TiZrSe₄, nanosheet by r2SCAN meta-GGA → IP 5.68 eV
PtSnS₂Se₂ (Cm), nanosheet, 1-layer by DFT-LDA (remark: doubtful) → IP 5.55 eV
(110) Na₂KSb surface (Fm-3m), d_slab = 13.6 Å by vdW-DF-cx → IP 2.74 eV
(110) Co₂NbScSb₂ surface (Pmn2₁), d_slab = 11.3 Å by r2SCAN+rVV10 → IP 3.97 eV